PBE+D3(BJ) run on ordered Mo0.5W0.5S1.5Se0.5 (P3m1) finished: unit cell dimension a = 3.182 Å, lattice parameter c = 24.53 Å
PBEsol run on potassium tetrafluoropalladate(II) (K2PdF4) (I4/mmm) finished: unit cell dimension a = 4.300 Å, lattice parameter c = 12.78 Å, ρ = 3.663 g/cm³, mean distance to the closest neighbouring atom = 2.228 Å, minimum atomic pair distance r_min = 2.064 Å
PBE run on germanium selenide (GeSe), two-dimensional structure finished: unit cell dimension a = 3.974 Å, lattice parameter b = 4.256 Å, mean distance to the closest neighbouring atom = 2.530 Å, height difference Δz between the highest and lowest atoms = 2.603 Å, avg. distance from Se to its 3 NNs = 2.621 Å
r2SCAN run on ordered Sn0.5Si2.5N4 (Pm), O substitutional on N (site 4 of 8), 12.5% O finished: unit cell dimension a = 7.663 Å, lattice parameter b = 2.955 Å, lattice parameter c = 8.250 Å, doped-site bond distance d_avg, averaged over the 2 nearest neighbours = 1.684 Å, atomic volume change ΔΩ/Ω_0 = 0.736 %